DFT results

RhCo [#166] | r²SCAN | DOS near EF (about ±0.2 eV) 1.057 states/eV per atom | mean carrier speed at the Fermi energy 4.140 10⁵ m/s | spin polarization near the Fermi level -63.63 % | largest local spin magnetic moment μ_spin 2.143 μB | energy difference ΔE with respect to the P-3m1 phase -17.57 meV per atom
YPt2CdP [#129], constrained to the YPt2InP lattice | GGA-PBE | DOS near EF (about ±0.2 eV) 0.474 states/eV per atom
TiMo3N4 [#187], (11-20) biaxial strain, ε = +1% | GGA-PBE | DOS near EF (about ±0.2 eV) 0.456 states/eV per atom | E_strained − E_unstrained 4.158 meV per atom | mean in-plane normal stress in the tension-positive convention 6.845 GPa
EuCo2Si2 [#139], (001) biaxial strain, ε = -3% | GGA-PBE (remark: doubtful) | DOS near EF (about ±0.2 eV) 0.923 states/eV per atom | spin polarization near the Fermi level 50.71 %
Ba2Ag2PBi [P-6m2], -1.5% biaxial strain in the (11-20) plane | GGA-PBE (remark: doubtful) | DOS near EF (about ±0.2 eV) 0.070 states/eV per atom
ordered Hf0.5Ti0.5Se2, 2D slab | DFT-LDA (remark: doubtful) | DOS near EF (about ±0.2 eV) 0.172 states/eV per atom
MnFeO3 [#161], under an applied pressure of 12 GPa | GGA-PBEsol (remark: doubtful) | DOS near EF (about ±0.2 eV) 0.251 states/eV per atom | spin polarization near the Fermi level -97.25 %
ZrPtCo2Si4 [Pm], at 8 GPa | GGA-PBE | DOS near EF (about ±0.2 eV) 0.419 states/eV per atom
yttrium disilicide (YSi2) [#191], (0001) biaxial strain, ε∥ = +3%, ε⊥ = 0 | rSCAN | DOS near EF (about ±0.2 eV) 0.587 states/eV per atom | E_strained − E_unstrained 21.75 meV per atom | mean in-plane normal stress in the tension-positive convention 5.959 GPa
ordered NbAs0.5P0.5 [#44], (001) biaxial strain, ε = +1.6% | vdW-DF-C09 (remark: doubtful) | DOS near EF (about ±0.2 eV) 0.180 states/eV per atom | mean carrier speed at the Fermi energy 3.170 10⁵ m/s
ordered Zr0.5Ti0.5Ge [#59] | RPBE | DOS near EF (about ±0.2 eV) 0.440 states/eV per atom
β-MgPd3 [Pm-3m] | r²SCAN | DOS near EF (about ±0.2 eV) 0.912 states/eV per atom
Ta3Ti2C5 [C2/m], +1.5% uniaxial strain along [010] | LDA (VWN) | DOS near EF (about ±0.2 eV) 0.310 states/eV per atom
MnP-type palladium monogermanide [#62], (010) biaxial strain, ε = +1% | GGA-PBE | DOS near EF (about ±0.2 eV) 0.298 states/eV per atom
tungsten (W) | WC+SOC | DOS near EF (about ±0.2 eV) 0.439 states/eV per atom | mean carrier speed at the Fermi energy 7.940 10⁵ m/s
Sc3PbC [#221], (001) biaxial strain, ε = +1.5% | GGA-PBE | DOS near EF (about ±0.2 eV) 0.542 states/eV per atom | E_strained − E_unstrained 5.864 meV per atom | mean in-plane normal stress in the tension-positive convention 3.229 GPa
AlCu [#2] | LAK | DOS near EF (about ±0.2 eV) 0.199 states/eV per atom
Ti2TaNbW4 [#10], ε_[100] = +0.75%, uniaxial | GGA-PBE | DOS near EF (about ±0.2 eV) 1.134 states/eV per atom
InB2AsBi2 [#8] | GGA-PBEsol | DOS near EF (about ±0.2 eV) 0.340 states/eV per atom
WReSe2Te2 [P3m1] | DFT-LDA | DOS near EF (about ±0.2 eV) 0.603 states/eV per atom
rutile rhodium dioxide, ε_[110] = +1.5%, uniaxial | DFT-LDA | DOS near EF (about ±0.2 eV) 0.586 states/eV per atom | E_strained − E_unstrained 3.291 meV per atom | σ (uniaxial, tension positive) 6.719 GPa
MoSi2-type AlAu2 [#139] | GGA-PBEsol | DOS near EF (about ±0.2 eV) 0.235 states/eV per atom | mean carrier speed at the Fermi energy 11.60 10⁵ m/s
LiZn [#166], under an applied pressure of 3 GPa | AM05 | DOS near EF (about ±0.2 eV) 0.311 states/eV per atom | mean carrier speed at the Fermi energy 9.880 10⁵ m/s
RhAl4 [R-3m] | DFT-LDA | DOS near EF (about ±0.2 eV) 0.440 states/eV per atom
HfSeTe [P3m1] | PBE+D3(BJ) | DOS near EF (about ±0.2 eV) 0.227 states/eV per atom
TiMo3CN3 [#156], (0001) biaxial strain, ε∥ = +1.6%, ε⊥ = 0 | vdW-DF-cx | DOS near EF (about ±0.2 eV) 0.334 states/eV per atom | E_strained − E_unstrained 12.63 meV per atom | mean in-plane normal stress in the tension-positive convention 12.05 GPa
GaAlPSb [#160] | DFT-LDA (remark: doubtful) | DOS near EF (about ±0.2 eV) 0.030 states/eV per atom
FeSe [P63mc] | RPBE (remark: not the ground state) | DOS near EF (about ±0.2 eV) 1.841 states/eV per atom | spin polarization near the Fermi level -76.41 % | largest local spin magnetic moment μ_spin 3.157 μB
W6IrPt [#123] | r²SCAN | DOS near EF (about ±0.2 eV) 0.783 states/eV per atom
Ag2PbGeO4 [#164], under an applied pressure of 6 GPa | PBE+D3(BJ) | DOS near EF (about ±0.2 eV) 0.346 states/eV per atom
BiMnO2S [P4mm] | AM05 | DOS near EF (about ±0.2 eV) 0.152 states/eV per atom | spin polarization near the Fermi level 100 % | largest local spin magnetic moment μ_spin 3.594 μB
IrO2 [P42/mnm], -1% uniaxial strain along [110] | r2SCAN+SOC | DOS near EF (about ±0.2 eV) 0.449 states/eV per atom | E_strained − E_unstrained 1.576 meV per atom | σ (uniaxial, tension positive) -4.764 GPa